Relaxed structures from a DFT study of interstitial H in amorphous Al-Sn-Zn oxide (Al:Sn:Zn = 1:2:4)

They can include metastable forms and reference structures, such as a clean host or a free molecule. Learned potentials proposed many of the starting structures, and made any amorphous part.

A periodic cell (Al10HO95Sn20Zn40, charge +1), relaxed in HSE06:
166
Lattice="12.5944 0 0 0 12.5944 0 0 0 12.5944" pbc="T T T"
Sn 5.019 7.398 0.014
Zn 8.114 7.539 0.376
Al 6.716 0.099 0.531
Sn 9.509 1.929 0.648
Zn 3.558 1.143 0.722
O 11.203 1.031 1
O 3.877 3.395 1.193
O 9.324 6.239 1.233
O 0.456 8.057 1.214
O 7.874 1.15 1.341
Zn 6.18 9.741 1.332
Sn 11.283 7.022 1.364
Zn 2.43 7.9 1.537
O 0.312 11.271 1.516
Zn 5.716 2.891 1.593
O 0.779 3.208 1.582
O 9.815 10.846 1.613
O 6.075 11.546 1.663
O 5.145 8.119 1.853
O 7.807 8.825 1.925
Zn 11.665 4 2.046
O 9.721 3.332 2.202
Zn 2.474 4.33 2.17
Sn 11.23 12.148 2.378
O 3.087 0.399 2.485
O 2.472 9.655 2.526
Zn 8.505 5.044 2.598
Zn 0.411 9.443 2.617
Al 9.271 9.476 2.634
O 6.653 4.178 2.704
O 2.563 6.232 2.719
O 5.601 1.351 2.84
O 11.904 5.756 2.837
O 10.582 8.312 2.757
Zn 1.815 11.611 2.95
Zn 4.809 12.066 2.987
Zn 6.594 7.659 3.129
Zn 7.405 0.884 3.44
Zn 0.684 2.145 3.372
O 9.703 0.59 3.517
Zn 3.876 1.838 3.641
O 0.067 0.352 3.654
Zn 0.943 6.521 3.744
O 11.624 10.585 3.713
O 2.384 3.065 3.825
O 7.857 6.45 3.78
O 11.734 3.149 4.038
Zn 3.713 9.317 3.973
Sn 9.845 2.58 4.243
Zn 3.803 6.634 4.268
O 0.13 8.19 4.28
O 9.273 9.723 4.36
O 5.26 7.994 4.51
O 7.846 2.444 4.595
Sn 6.293 3.877 4.621
Al 10.98 8.892 4.598
O 4.528 11.017 4.569
O 9.595 4.683 4.817
Zn 11.551 5.025 4.794
O 4.37 4.913 4.908
O 1.641 11.032 4.927
Zn 9.067 11.519 4.873
O 5.029 2.436 5.183
O 2.729 8.024 5.153
O 7.354 12.312 5.24
O 1.012 5.151 5.278
Sn 12.355 11.636 5.324
Sn 2.717 3.968 5.586
Sn 8.574 6.327 5.608
O 10.339 7.498 5.711
Sn 1.134 8.776 6.007
Zn 5.911 11.272 5.998
O 10.481 11.967 6.05
O 7.005 4.988 6.092
O 11.95 9.726 6.111
Zn 3.218 11.189 6.117
Al 5.766 8.16 6.171
O 9.989 2.13 6.256
O 7.509 7.961 6.255
Zn 8.048 1.213 6.411
O 2.783 2.112 6.51
O 0.125 0.522 6.644
O 11.498 5.216 6.861
O 5.33 9.651 7.009
Sn 4.737 1.882 7.091
Al 0.708 5.467 7.144
O 4.494 12.46 7.083
O 0.428 7.248 7.199
O 2.382 4.887 7.309
O 2.242 9.916 7.257
Zn 10.444 3.692 7.353
O 5.076 7.081 7.411
Sn 10.856 0.641 7.536
O 6.652 1.924 7.455
Zn 1.687 0.863 7.619
Zn 5.65 5.248 7.564
O 9.048 6.392 7.738
Sn 11.034 7.228 7.65
Zn 8.171 8.335 8.02
O 4.665 3.625 8.057
O 8.945 0.695 8.239
O 11.466 2.286 8.604
O 10.053 8.778 8.646
H 8.754 10.849 8.72
Zn 7.316 3.084 8.787
Sn 4.768 8.462 8.838
O 9.257 3.812 8.912
Zn 2.974 3.944 8.906
O 0.426 4.725 8.884
O 11.412 11.935 8.917
Zn 4.773 11.898 8.976
O 2.119 12.082 9.037
O 1.764 2.206 9.148
O 6.917 5.009 9.106
O 12.569 9.361 9.053
Al 8.638 5.439 9.179
O 2.769 8.019 9.239
Sn 1.83 9.976 9.22
Al 0.254 3.034 9.338
O 6.768 8.714 9.298
Al 11.081 10.243 9.367
O 6.62 11.586 9.445
O 11.079 6.479 9.57
O 9.038 10.847 9.642
O 4.032 10.203 9.668
O 4.382 1.117 9.844
Sn 8.184 0.205 10.029
O 7.125 1.872 10.325
Zn 10.148 2.722 10.289
O 4.862 7.009 10.447
Sn 2.469 0.798 10.541
O 2.606 4.742 10.607
Zn 9.88 7.768 10.629
Sn 12.353 5.466 10.714
Sn 7.111 10.079 10.741
O 8.761 6.152 10.75
Sn 2.834 6.751 10.845
Zn 11.465 12.516 10.831
Al 5.498 1.991 10.943
Zn 6.195 5.37 10.863
O 12.233 3.395 10.961
O 9.785 0.929 11.111
O 5.164 3.687 11.245
O 0.907 6.973 11.159
O 1.554 10.049 11.244
O 11.265 10.579 11.15
O 0.58 0.64 11.436
O 8.509 8.991 11.655
Zn 3.621 10.197 11.703
Zn 0.17 8.763 11.81
O 7.566 11.831 11.825
O 2.658 2.34 11.879
O 9.283 3.351 11.947
O 5.633 9.474 11.999
Al 3.607 4.011 12.054
O 3.077 12.128 12.072
Zn 9.541 5.173 12.232
O 10.903 8.169 12.293
O 3.219 8.284 12.315
Zn 1.125 11.552 12.438
Zn 0.621 2.355 12.473
O 6.65 6.342 12.519
Zn 10.024 10.038 12.468
O 5.489 1.261 12.564
O 11.541 5.434 12.57
O 3.693 5.795 12.555

A periodic cell (Al10HO95Sn20Zn40, charge -1), relaxed in r2SCAN:
166
Lattice="12.5944 0 0 0 12.5944 0 0 0 12.5944" pbc="T T T"
O 11.521 5.408 0.022
Sn 5.053 7.43 0.048
Sn 9.533 2.009 0.539
Zn 8.052 7.568 0.494
Al 6.851 0.139 0.59
Zn 3.592 1.118 0.745
O 11.202 1.061 0.981
O 7.733 1.573 1.131
O 3.982 3.359 1.215
O 0.453 8.048 1.222
O 9.299 6.257 1.255
Sn 11.266 7.038 1.369
Zn 6.022 9.956 1.45
O 0.308 11.272 1.508
Zn 5.873 2.848 1.615
O 0.813 3.227 1.581
Zn 2.44 7.883 1.554
H 4.47 10.742 1.575
O 9.811 10.841 1.586
O 5.07 8.073 1.918
O 7.685 8.906 1.942
Zn 11.681 4.023 1.985
O 9.751 3.372 2.144
O 6.782 11.741 2.051
Zn 2.559 4.299 2.171
Sn 11.209 12.149 2.348
O 3.015 0.404 2.482
Zn 0.371 9.433 2.614
Al 9.189 9.514 2.62
O 2.39 9.592 2.591
O 6.68 4.227 2.747
Zn 8.533 5.077 2.677
O 2.557 6.2 2.723
O 10.513 8.332 2.742
O 5.53 1.314 2.814
Zn 4.797 11.918 2.78
O 11.881 5.757 2.851
Zn 1.833 11.557 2.924
Zn 6.546 7.682 3.131
Zn 7.283 0.638 3.45
Zn 0.68 2.141 3.353
O 9.648 0.553 3.454
Zn 3.856 1.764 3.649
O 0.026 0.364 3.654
Zn 0.936 6.502 3.743
O 11.607 10.571 3.699
O 2.384 3.04 3.818
O 7.893 6.571 3.775
O 11.712 3.132 4.015
Zn 3.72 9.321 3.972
Sn 9.801 2.544 4.165
Zn 3.805 6.632 4.249
O 0.087 8.16 4.274
O 9.239 9.736 4.356
O 7.797 2.336 4.542
O 5.241 7.999 4.549
Sn 6.281 3.816 4.64
Al 10.94 8.893 4.577
O 4.51 11.04 4.558
O 9.534 4.684 4.73
Zn 11.518 5 4.765
O 4.372 4.912 4.9
O 1.626 11.018 4.925
Zn 9.029 11.514 4.889
O 4.971 2.405 5.207
O 2.715 8.004 5.154
O 0.997 5.13 5.267
Sn 12.335 11.641 5.308
O 7.331 12.278 5.33
Sn 2.722 3.945 5.584
Sn 8.547 6.36 5.621
O 10.318 7.516 5.706
Sn 1.111 8.778 5.985
Zn 5.872 11.248 6.013
O 10.459 11.984 6.03
O 6.993 4.988 6.088
O 11.915 9.726 6.105
Zn 3.199 11.18 6.117
O 9.973 2.137 6.207
Al 5.739 8.161 6.21
O 7.488 8.01 6.294
Zn 8.039 1.22 6.406
O 2.745 2.077 6.524
O 0.114 0.521 6.647
O 11.478 5.214 6.823
O 5.276 9.65 7.04
Sn 4.702 1.849 7.142
Al 0.69 5.466 7.129
O 4.467 12.421 7.112
O 0.414 7.25 7.207
Zn 10.417 3.698 7.29
O 2.374 4.894 7.301
O 2.201 9.915 7.27
O 6.637 1.962 7.42
O 5.065 7.066 7.443
Sn 10.84 0.65 7.533
Zn 1.677 0.826 7.632
Zn 5.639 5.233 7.57
O 9.037 6.38 7.71
Sn 11.011 7.252 7.663
O 4.631 3.634 8.037
Zn 8.164 8.506 8.021
O 8.946 0.794 8.243
O 11.468 2.323 8.58
O 10.003 8.762 8.67
Zn 7.329 3.018 8.823
O 9.23 3.812 8.837
Zn 2.965 3.964 8.905
O 0.423 4.745 8.878
Sn 4.763 8.458 8.889
Zn 4.767 11.852 9.004
O 11.362 11.977 8.964
O 2.081 12.076 9.047
O 1.768 2.211 9.142
O 6.879 4.958 9.112
Al 8.592 5.43 9.134
O 12.457 9.4 9.097
Sn 1.763 9.954 9.239
Al 0.263 3.05 9.332
O 2.744 7.99 9.255
O 6.766 8.699 9.334
Al 10.911 10.303 9.447
O 6.581 11.58 9.515
O 11.051 6.467 9.585
O 3.991 10.193 9.71
O 4.389 1.131 9.787
O 9.059 10.799 9.84
Sn 8.264 0.084 10.003
Zn 10.123 2.708 10.186
O 7.171 1.782 10.324
Sn 2.481 0.807 10.542
O 4.882 7.001 10.48
O 2.667 4.715 10.619
Zn 9.827 7.745 10.638
Sn 12.329 5.461 10.743
O 8.694 6.138 10.71
Sn 7.222 10.076 10.765
Zn 6.242 5.345 10.903
Sn 2.843 6.732 10.884
Zn 11.478 12.548 10.881
Al 5.547 1.89 10.96
O 12.291 3.395 10.974
O 9.817 0.974 11.117
O 0.905 6.959 11.192
O 11.355 10.619 11.24
O 5.245 3.609 11.29
O 1.563 10.018 11.269
O 0.591 0.669 11.448
O 8.525 8.899 11.734
O 9.363 3.442 11.825
Zn 0.141 8.786 11.796
Zn 3.658 10.215 11.769
O 2.697 2.34 11.899
O 7.646 11.82 11.907
Al 3.68 3.981 12.078
O 5.697 9.486 12.064
O 3.043 12.119 12.063
Zn 9.482 5.241 12.232
O 10.92 8.146 12.26
O 3.228 8.284 12.338
Zn 10.001 10.056 12.432
Zn 1.096 11.539 12.417
O 5.444 1.028 12.513
Zn 0.657 2.362 12.486
O 3.726 5.771 12.583
O 6.659 6.307 12.571

A periodic cell (Al10HO95Sn20Zn40, charge -1), relaxed in HSE06:
166
Lattice="12.5944 0 0 0 12.5944 0 0 0 12.5944" pbc="T T T"
Sn 5.059 7.442 0.04
Zn 8.063 7.571 0.495
Al 6.851 0.138 0.587
Sn 9.532 1.998 0.551
Zn 3.596 1.105 0.733
O 11.172 1.034 0.99
O 7.742 1.562 1.123
O 3.975 3.375 1.205
O 0.448 8.035 1.222
O 9.309 6.25 1.252
Sn 11.267 7.035 1.357
Zn 6.042 9.952 1.436
O 0.308 11.28 1.518
Zn 5.859 2.86 1.622
O 0.799 3.223 1.586
Zn 2.438 7.886 1.552
H 4.459 10.729 1.574
O 9.826 10.834 1.596
O 5.094 8.075 1.902
Zn 11.671 4.014 2.011
O 7.707 8.903 1.951
O 6.775 11.74 2.042
O 9.748 3.35 2.157
Zn 2.55 4.296 2.175
Sn 11.21 12.142 2.358
O 3.019 0.402 2.479
Zn 0.359 9.424 2.615
Al 9.212 9.506 2.624
O 2.376 9.584 2.602
Zn 8.539 5.081 2.691
O 2.554 6.201 2.733
O 10.535 8.33 2.736
O 5.529 1.317 2.805
O 6.675 4.225 2.767
O 11.871 5.76 2.84
Zn 4.798 11.916 2.776
Zn 1.832 11.557 2.928
Zn 6.553 7.698 3.143
Zn 0.669 2.14 3.358
Zn 7.278 0.642 3.45
O 9.655 0.551 3.465
Zn 3.851 1.767 3.642
O 0.006 0.365 3.663
Zn 0.922 6.501 3.735
O 11.609 10.576 3.707
O 2.376 3.039 3.829
O 7.897 6.575 3.785
O 11.696 3.13 4.022
Zn 3.708 9.32 3.981
Sn 9.798 2.532 4.17
Zn 3.792 6.624 4.277
O 0.085 8.157 4.291
O 9.253 9.725 4.357
O 7.804 2.344 4.542
Sn 6.288 3.809 4.646
O 5.234 7.99 4.557
Al 10.949 8.893 4.585
O 4.505 11.037 4.56
O 9.523 4.684 4.739
Zn 11.504 4.996 4.768
O 4.354 4.894 4.919
O 1.622 11.043 4.931
Zn 9.048 11.508 4.888
O 4.99 2.397 5.19
O 2.704 8.013 5.171
O 0.987 5.13 5.269
Sn 12.337 11.642 5.31
O 7.344 12.27 5.325
Sn 2.703 3.948 5.584
Sn 8.542 6.362 5.622
O 10.311 7.513 5.716
Sn 1.101 8.77 6.001
Zn 5.867 11.255 6.002
O 10.47 11.981 6.037
O 6.983 4.996 6.072
O 11.927 9.732 6.1
Zn 3.199 11.168 6.121
O 9.977 2.126 6.207
Al 5.736 8.16 6.216
O 7.483 8 6.301
Zn 8.039 1.209 6.412
O 2.753 2.093 6.519
O 0.107 0.513 6.655
O 11.471 5.208 6.829
O 5.28 9.65 7.041
Sn 4.708 1.859 7.111
Al 0.679 5.465 7.128
O 4.468 12.442 7.111
O 0.393 7.248 7.209
Zn 10.411 3.686 7.299
O 2.355 4.887 7.294
O 2.183 9.914 7.274
O 6.633 1.972 7.406
Sn 10.84 0.645 7.534
O 5.062 7.077 7.455
Zn 1.669 0.843 7.636
Zn 5.636 5.237 7.564
O 9.036 6.365 7.703
Sn 10.995 7.23 7.661
O 4.626 3.626 8.02
Zn 8.167 8.527 8.018
O 8.951 0.784 8.248
O 11.463 2.317 8.59
O 10.016 8.753 8.665
Zn 7.309 3.016 8.827
O 9.217 3.808 8.84
Zn 2.957 3.951 8.892
O 0.421 4.743 8.876
Sn 4.767 8.471 8.89
Zn 4.779 11.869 9.007
O 11.354 11.979 8.961
O 1.758 2.211 9.147
O 6.875 4.961 9.111
Al 8.585 5.424 9.13
O 12.473 9.42 9.112
O 2.078 12.081 9.054
Sn 1.772 9.965 9.243
Al 0.256 3.053 9.335
O 2.759 8.006 9.267
O 6.762 8.721 9.327
Al 10.922 10.306 9.45
O 6.592 11.577 9.519
O 11.064 6.467 9.576
O 3.994 10.2 9.697
O 4.379 1.124 9.81
O 9.057 10.796 9.838
Sn 8.266 0.076 10.003
Zn 10.097 2.697 10.186
O 7.163 1.766 10.317
Sn 2.476 0.806 10.545
O 4.886 7.022 10.476
O 2.702 4.729 10.604
Zn 9.831 7.746 10.631
Sn 12.336 5.471 10.728
O 8.71 6.132 10.699
Sn 7.226 10.078 10.764
Zn 6.227 5.352 10.9
Sn 2.862 6.737 10.878
Zn 11.473 12.556 10.873
Al 5.545 1.881 10.966
O 12.311 3.423 10.973
O 9.802 0.968 11.116
O 0.927 6.944 11.178
O 11.354 10.629 11.239
O 5.257 3.601 11.294
O 1.57 10.018 11.266
O 0.592 0.678 11.445
O 8.524 8.905 11.728
O 9.398 3.429 11.849
Zn 0.15 8.769 11.779
Zn 3.656 10.216 11.759
O 2.702 2.344 11.89
O 7.639 11.816 11.901
Al 3.693 3.987 12.068
O 5.703 9.487 12.052
O 3.032 12.125 12.056
Zn 9.499 5.239 12.223
O 10.922 8.15 12.258
O 3.236 8.278 12.336
Zn 10.002 10.058 12.429
Zn 1.083 11.541 12.412
O 5.448 1.026 12.516
Zn 0.683 2.392 12.467
O 11.526 5.437 12.587
O 3.747 5.78 12.564
O 6.66 6.33 12.553

A periodic cell (Al10HO95Sn20Zn40, charge -1), relaxed in r2SCAN:
166
Lattice="12.5944 0 0 0 12.5944 0 0 0 12.5944" pbc="T T T"
O 11.495 5.405 0.004
O 5.567 1.355 0.103
Zn 8.064 7.51 0.459
Al 6.732 0.086 0.576
Sn 9.517 1.89 0.615
Zn 3.563 1.172 0.756
O 11.247 1.04 1.007
O 3.908 3.412 1.166
O 9.308 6.235 1.253
O 0.468 7.983 1.336
Zn 6.144 9.745 1.302
O 7.938 1.061 1.418
Sn 11.282 7.042 1.351
O 0.778 3.236 1.543
Zn 2.422 7.918 1.473
O 0.325 11.258 1.541
Zn 5.728 2.88 1.616
O 9.808 10.854 1.629
O 6.037 11.537 1.678
O 5.134 8.108 1.834
Zn 11.659 3.999 1.996
O 7.774 8.851 1.952
Zn 2.499 4.372 2.095
O 9.737 3.31 2.184
Sn 11.255 12.15 2.395
O 3.07 0.436 2.522
O 2.487 9.66 2.495
Zn 0.417 9.448 2.605
O 6.687 4.168 2.709
Zn 8.559 5.027 2.662
O 2.578 6.255 2.68
Al 9.247 9.492 2.652
O 11.861 5.741 2.833
O 10.555 8.321 2.764
O 5.59 1.347 2.875
Zn 1.846 11.599 2.949
Zn 4.799 12.084 3.018
Zn 6.576 7.644 3.105
Zn 0.732 2.16 3.345
O 9.764 0.569 3.546
Zn 7.384 0.869 3.465
Zn 0.917 6.543 3.634
O 0.122 0.364 3.671
Zn 3.839 1.842 3.718
O 2.397 3.165 3.696
O 11.653 10.584 3.739
O 7.874 6.487 3.766
Zn 3.734 9.281 3.917
O 11.775 3.152 4.029
Sn 9.88 2.566 4.236
Zn 3.796 6.62 4.22
O 0.122 8.181 4.284
O 9.281 9.75 4.38
O 5.261 7.947 4.491
O 4.585 10.931 4.515
O 7.872 2.422 4.611
Sn 6.299 3.857 4.633
Al 10.983 8.91 4.602
O 9.588 4.698 4.733
Zn 11.556 5.037 4.765
O 4.379 4.917 4.89
O 1.694 10.997 4.919
Zn 9.121 11.561 4.87
O 5.063 2.396 5.177
O 0.985 5.236 5.246
O 2.762 8.017 5.154
O 7.388 12.306 5.213
Sn 12.42 11.643 5.353
Sn 2.664 4.014 5.519
Sn 8.576 6.343 5.609
O 10.338 7.519 5.707
Sn 1.143 8.746 5.992
Zn 5.971 11.22 5.964
O 7.02 4.997 6.089
O 11.964 9.721 6.14
Zn 3.279 11.125 6.115
O 10.533 11.974 6.054
O 2.669 2.108 6.173
O 10.032 2.142 6.248
O 7.499 7.986 6.248
Al 5.746 8.12 6.158
Zn 8.023 1.213 6.43
O 0.192 0.485 6.726
O 11.47 5.217 6.838
O 5.3 9.604 6.991
O 4.623 12.299 6.956
Sn 4.639 1.83 7.064
Al 0.664 5.475 7.149
O 0.414 7.26 7.246
O 2.307 4.844 7.301
O 2.192 9.917 7.267
O 6.593 1.906 7.439
Zn 10.451 3.687 7.362
O 5.051 7.054 7.402
Zn 5.628 5.238 7.543
Sn 10.886 0.642 7.553
Zn 1.806 0.952 7.598
O 9.04 6.38 7.719
Sn 11.002 7.258 7.67
O 4.616 3.673 7.942
Zn 8.162 8.488 7.978
O 8.964 0.764 8.22
H 3.523 1.297 8.272
O 11.458 2.301 8.614
O 9.996 8.791 8.639
Zn 7.28 3.025 8.782
Sn 4.763 8.469 8.828
O 9.238 3.798 8.893
Zn 2.99 3.931 8.888
O 0.365 4.746 8.901
Zn 4.812 11.915 8.923
O 11.366 11.947 8.981
O 6.887 4.964 9.084
Al 8.598 5.42 9.144
O 2.065 12.079 9.072
O 1.746 2.234 9.203
O 2.735 8.02 9.222
Sn 1.787 10.005 9.224
O 6.776 8.655 9.303
O 12.458 9.36 9.264
Al 0.235 3.049 9.367
O 6.638 11.54 9.368
Al 10.864 10.304 9.461
O 11.037 6.51 9.599
O 4.023 10.217 9.646
O 9.061 10.804 9.879
Sn 8.241 0.092 9.973
O 4.474 0.9 10.152
O 7.185 1.809 10.325
Zn 10.08 2.708 10.28
O 4.853 6.979 10.422
Sn 2.495 0.769 10.579
O 2.595 4.728 10.582
Sn 12.309 5.467 10.742
O 8.71 6.09 10.741
Zn 9.79 7.725 10.666
Sn 7.208 10.07 10.696
Zn 6.208 5.347 10.85
Sn 2.802 6.749 10.828
Zn 11.486 12.541 10.886
Al 5.586 1.949 11.022
O 12.196 3.385 10.99
O 9.8 0.934 11.148
O 5.17 3.657 11.197
O 0.871 6.986 11.181
O 1.592 10.048 11.25
O 11.319 10.617 11.266
Zn 0.007 8.858 11.404
O 0.598 0.627 11.477
O 8.492 8.905 11.737
Zn 3.662 10.224 11.687
O 7.494 11.833 11.837
O 2.654 2.342 11.898
O 9.212 3.348 11.946
Al 3.615 3.995 12.023
O 5.66 9.451 11.964
O 3.065 12.107 12.18
Zn 9.48 5.158 12.26
O 10.925 8.163 12.257
O 3.224 8.294 12.285
Zn 0.609 2.332 12.48
O 3.677 5.784 12.536
O 6.637 6.291 12.533
Zn 9.984 10.041 12.474
Zn 1.126 11.504 12.461
Sn 5.024 7.401 12.565

A periodic cell (Al10HO95Sn20Zn40, charge -1), relaxed in HSE06:
166
Lattice="12.5944 0 0 0 12.5944 0 0 0 12.5944" pbc="T T T"
O 5.571 1.35 0.107
Zn 8.079 7.508 0.453
Al 6.737 0.084 0.571
Sn 9.514 1.877 0.633
Zn 3.571 1.162 0.745
O 11.22 1.012 1.016
O 3.905 3.423 1.155
O 9.319 6.225 1.247
Sn 11.284 7.029 1.341
Zn 6.182 9.745 1.278
O 7.938 1.054 1.415
O 0.483 7.909 1.411
Zn 2.441 7.913 1.48
O 0.318 11.25 1.544
Zn 5.717 2.888 1.631
O 0.763 3.223 1.551
O 9.823 10.844 1.635
O 6.04 11.534 1.666
O 5.156 8.114 1.813
Zn 11.649 3.975 2.029
O 7.794 8.848 1.95
Zn 2.501 4.356 2.114
O 9.729 3.287 2.199
Sn 11.254 12.139 2.402
O 3.072 0.428 2.517
O 2.475 9.65 2.509
Zn 0.409 9.433 2.608
O 6.678 4.168 2.741
Zn 8.563 5.033 2.683
O 2.585 6.241 2.698
Al 9.269 9.479 2.651
O 11.834 5.726 2.827
O 10.575 8.315 2.752
O 5.582 1.347 2.878
Zn 1.833 11.6 2.954
Zn 4.792 12.073 2.994
Zn 6.575 7.66 3.115
Zn 0.716 2.153 3.352
Zn 7.373 0.871 3.475
O 9.768 0.566 3.55
Zn 0.893 6.549 3.593
O 0.107 0.354 3.672
Zn 3.832 1.832 3.725
O 2.386 3.148 3.715
O 11.652 10.583 3.743
O 7.89 6.511 3.767
Zn 3.714 9.288 3.942
O 11.752 3.138 4.039
Sn 9.867 2.552 4.242
Zn 3.779 6.614 4.255
O 0.114 8.17 4.309
O 9.291 9.737 4.375
O 5.252 7.944 4.499
O 4.572 10.941 4.513
O 7.869 2.424 4.614
Sn 6.289 3.842 4.649
Al 10.989 8.906 4.607
O 9.573 4.696 4.739
Zn 11.545 5.027 4.766
O 4.358 4.896 4.9
O 1.683 11.014 4.925
Zn 9.127 11.549 4.868
O 5.06 2.388 5.184
O 0.976 5.228 5.24
O 2.751 8.029 5.177
O 7.396 12.298 5.217
Sn 12.412 11.638 5.354
Sn 2.649 4.011 5.525
Sn 8.569 6.346 5.604
O 10.326 7.516 5.716
Sn 1.128 8.738 6.004
Zn 5.95 11.237 5.957
O 7.009 5.011 6.066
O 11.968 9.727 6.135
Zn 3.269 11.128 6.119
O 10.534 11.973 6.055
O 2.669 2.122 6.196
O 10.027 2.136 6.248
Al 5.744 8.125 6.162
O 7.495 7.977 6.253
Zn 8.012 1.203 6.44
O 0.177 0.479 6.721
O 11.462 5.214 6.841
O 5.305 9.606 6.994
O 4.609 12.317 6.96
Sn 4.639 1.851 7.073
Al 0.653 5.476 7.135
O 0.392 7.259 7.244
O 2.288 4.849 7.29
O 2.172 9.918 7.267
O 6.591 1.941 7.428
Zn 10.447 3.677 7.37
O 5.053 7.07 7.412
Sn 10.879 0.641 7.546
Zn 5.64 5.253 7.542
Zn 1.786 0.966 7.6
O 9.039 6.369 7.715
Sn 10.987 7.238 7.662
O 4.607 3.701 7.918
Zn 8.165 8.499 7.975
O 8.965 0.761 8.228
H 3.571 1.342 8.313
O 11.461 2.293 8.613
O 10.01 8.783 8.63
Zn 7.286 3.022 8.798
Sn 4.769 8.481 8.827
O 9.241 3.798 8.905
Zn 2.98 3.938 8.874
O 0.364 4.744 8.895
Zn 4.818 11.927 8.924
O 11.356 11.951 8.967
O 6.894 4.966 9.088
Al 8.6 5.418 9.146
O 2.076 12.089 9.071
O 1.741 2.234 9.204
O 2.75 8.035 9.232
Sn 1.802 10.02 9.219
O 6.773 8.679 9.296
O 12.475 9.387 9.257
Al 0.233 3.051 9.362
Al 10.863 10.309 9.446
O 6.642 11.548 9.389
O 11.062 6.522 9.588
O 4.024 10.221 9.634
O 9.055 10.803 9.86
Sn 8.246 0.087 9.976
O 4.465 0.892 10.174
O 7.177 1.794 10.327
Zn 10.08 2.701 10.289
O 4.856 7.001 10.417
Sn 2.49 0.77 10.581
O 2.616 4.747 10.574
Sn 12.323 5.478 10.723
O 8.739 6.088 10.734
Zn 9.808 7.727 10.666
Sn 7.22 10.073 10.693
Zn 6.188 5.35 10.844
Sn 2.819 6.76 10.826
Zn 11.483 12.541 10.871
Al 5.583 1.939 11.028
O 12.208 3.406 10.98
O 9.793 0.927 11.145
O 5.175 3.647 11.196
O 0.891 6.98 11.165
O 1.597 10.053 11.235
O 11.311 10.618 11.245
Zn 0.003 8.857 11.327
O 0.598 0.632 11.471
O 8.504 8.909 11.728
Zn 3.66 10.225 11.672
O 7.505 11.827 11.838
O 2.656 2.347 11.889
O 5.674 9.453 11.949
O 9.238 3.33 11.97
Al 3.624 4.003 12.014
O 3.052 12.111 12.172
Zn 9.5 5.148 12.252
O 10.952 8.171 12.262
O 3.235 8.293 12.284
Zn 0.63 2.359 12.458
O 3.703 5.796 12.516
O 6.64 6.313 12.509
Zn 9.999 10.037 12.475
Zn 1.118 11.505 12.457
O 11.503 5.429 12.563
Sn 5.035 7.416 12.553
